DFT results

r2SCAN+rVV10 with HSE06 band edges predicts that ZrSiSe/single-layer GaSe (remark: this method failed a lab check: a barrier's change between two contacts, against spectra) has an electron barrier height of 1.60 eV and a hole barrier height of 1.39 eV.

r2SCAN+rVV10 with HSE06 band edges predicts that IrGe₄ (101̄0) deposited on MgO (100) (remark: this method failed a lab check: a barrier's change between two metals on one substrate) has an electron barrier height of 3.79 eV and a hole barrier height of 2.90 eV.